First-principles data

Calculations on atomic C on CH-precovered Ir(111) (7.8 CH/nm²) (1.03 nm² cell) with RPBE//rev-vdW-DF2 (remark: the same calculation in rev-vdW-DF2 missed its lab check on clean surfaces) yield a formation energy (reference species: CH4(g), H2(g)) of 2.67 eV and a coverage-induced change in adsorption energy from the clean surface (positive if weaker) of 0.93 eV.
With DFT (r2SCAN), we obtain for hydrogen interstitial near the heterointerface of an amorphous Al2O3 film on amorphous InGa3Zn2O8 (0.1 Å into the amorphous InGa3Zn2O8 from interface 2, bonded to 1 O at charge +1, bonded to 1 Ga + 1 In at charge -1, Fermi level at the VBM of amorphous InGa3Zn2O8, against H2 molecules) (remark: one site in one model; not checked against measurements) an E_f (q = -1) of 3.13 eV.